First-principles data

| compound | space group | case | functional | result |
|---|---|---|---|---|
| Ti₂PbN | R3̄m, No. 166 | - | GGA-PBEsol | lowest optical phonon at the zone centre (negative if imaginary) 80.65 cm⁻¹ |
| PdSnSe₃ | C2/m, No. 12 | - | DD-RSH-CAM | calculated band gap 1.54 eV |
| ordered VS₀.₅Se₁.₅ | Pmn2₁, No. 31 | (001) in-plane biaxial strain of +3%, no out-of-plane cell relaxation | HSE | largest spin moment on one atom 1.488 μB |
| NiAsO₂ | P1, No. 1 | nonmagnetic calculation | r²SCAN | volume 12.6 Å³ per atom |